We ran ωB97M(2) with measured sublimation enthalpies on the overall reaction WCl5(g) + (5/2) HCOOH(g) = W(s) + (5/2) CO2(g) + 5 HCl(g) (remark: the same calculation in ωB97M-V missed its lab check) and found that its Δ_rH(298 K) is -0.13 eV.
We ran ωB97M(2) with measured sublimation enthalpies on the reaction MoCp2Cl2(g) + 4 Zn(C2H5)2(g) → Mo(s) + 2 Zn(C2H5)Cl(g) + 2 Zn(g) + 2 CpH(g) + 6 C2H4(g) + 2 H2(g) (remark: the same calculation in ωB97M-V missed its lab check) and found that its Δ_rH(298 K) is 5.02 eV.
When the reaction Ti(CH3)Cl3(g) + 33/8 SiH2I2(g) → TiSi2(s) + 1/4 SiI3CH3(g) + 15/8 SiI4(g) + 9/4 H2(g) + 3/4 CH4(g) + 3 HCl(g) is calculated with CCSD(T) with measured sublimation enthalpies and rev-vdW-DF2's formation energy of the solid, the Δ_rH(298 K) is 0.37 eV.
When the reaction Ni(tmeda)Cl2(g) + 2 Zn(C2H5)2(g) → Ni(s) + 2 Zn(C2H5)Cl(g) + 3/2 C2H4(g) + 1/2 C2H6(g) + 2 C2H2(g) + 2 HCN(g) + 11/2 H2(g) (tmeda: tetramethylethylenediamine) is calculated with ωB97M-V with measured sublimation enthalpies (remark: this method missed its lab check), the Δ_rH(298 K) is 8.10 eV.
When MoBr4(g) + 12 SiH2Cl2(g) → MoSi2(s) + 8 SiHCl3(g) + 2 SiBr2(g) + 8 H2(g) is calculated with ωB97M(2) with measured sublimation enthalpies and rev-vdW-DF2's formation energy of the solid (remark: the same calculation in ωB97M-V missed its lab check), the Δ_rH(298 K) is -2.06 eV.